Zr4TiN5 (I4/m) by r2SCAN → density of states N(E) averaged over approximately EF ± 0.4 eV 0.374 states/eV per atom
Ti2NbGe2 (P4/mbm), neutral Ge-site vacancy (V_Ge), 40-atom supercell by vdW-DF-cx → density of states N(E) averaged over approximately EF ± 0.4 eV 0.656 states/eV per atom
PtPd9Bi2 (P4/mmm) by r2SCAN → density of states N(E) averaged over approximately EF ± 0.4 eV 0.917 states/eV per atom
Sr3Ta2TiO9 (P-3m1), neutral Sr vacancy (site 2 of 2), 30-atom cell by vdW-DF-cx → density of states N(E) averaged over approximately EF ± 0.4 eV 0.204 states/eV per atom
NbW3Se6Te2 (Pm), W-site Mo (Mo_W) (site 1 of 3), 1 in every 6 substituted by optB88-vdW → density of states N(E) averaged over approximately EF ± 0.4 eV 0.310 states/eV per atom
UNCl (P4/nmm), C substituting for N, 1 in 8 by OFR2 (remark: doubtful) → density of states N(E) averaged over approximately EF ± 0.4 eV 0.970 states/eV per atom, spin polarisation in the vicinity of the Fermi level 96.22 %
ZrTi3Fe4H4 (Fmm2) by r2SCAN (remark: doubtful: the cells may be in different spin or electronic states, so their differences needn't come from the stated change) → density of states N(E) averaged over approximately EF ± 0.4 eV 0.559 states/eV per atom, G_Hill 83.29 GPa, Hill Young's modulus EH 217.6 GPa, formation energy referenced to the Pmma phases of TiFeH and ZrFeH 54.67 meV/atom
silicon monotelluride (SiTe) (P-3m1) by rVV10 → density of states N(E) averaged over approximately EF ± 0.4 eV 0.228 states/eV per atom
Ni3Co (P63/mmc) by HSE12s (remark: doubtful: the cell isn't fully relaxed) → density of states N(E) averaged over approximately EF ± 0.4 eV 0.332 states/eV per atom, spin polarisation in the vicinity of the Fermi level -25.89 %, largest on-site spin moment 2.182 Bohr magnetons [measured: Ni3Co (Fm-3m): ordered moment = 1.9 μB (for Co, neutron diffraction)]
NbCo4Ni (F-43m) by AM05 → density of states N(E) averaged over approximately EF ± 0.4 eV 1.482 states/eV per atom, spin polarisation in the vicinity of the Fermi level -57.01 %, largest on-site spin moment 1.141 Bohr magnetons
Co3In2O8 (C2/m), neutral In interstitial, 26-atom cell by r2SCAN (remark: doubtful: a label or description may not fit the structure that was computed) → density of states N(E) averaged over approximately EF ± 0.4 eV 0.261 states/eV per atom, spin polarisation in the vicinity of the Fermi level -9.47 %, total spin magnetic moment of the cell 3 Bohr magnetons, largest on-site spin moment 1.608 Bohr magnetons
ZrTa2AlC2 (P63/mmc), Zr-site Nb (Nb_Zr), 1 in every 8 substituted by HSE12s → density of states N(E) averaged over approximately EF ± 0.4 eV 0.249 states/eV per atom
BaAu2Sn (P63/mmc) by r2SCAN+SOC → density of states N(E) averaged over approximately EF ± 0.4 eV 0.454 states/eV per atom
Rb2VCl5Br (I4mm), neutral V interstitial, 36-atom cell by PBEsol → density of states N(E) averaged over approximately EF ± 0.4 eV 0.495 states/eV per atom, spin polarisation in the vicinity of the Fermi level 99.98 %, total spin magnetic moment of the cell 9 Bohr magnetons, largest on-site spin moment 2.091 Bohr magnetons
Co3Ni4Cu (P2/m) by HSE06 → density of states N(E) averaged over approximately EF ± 0.4 eV 0.279 states/eV per atom, spin polarisation in the vicinity of the Fermi level -25.03 %, largest on-site spin moment 2.136 Bohr magnetons
L10 manganese aluminum, Mn-site Lu (Lu_Mn), 1 in every 16 substituted by r2SCAN → density of states N(E) averaged over approximately EF ± 0.4 eV 0.544 states/eV per atom, spin polarisation in the vicinity of the Fermi level -37.10 %, largest on-site spin moment 3.111 Bohr magnetons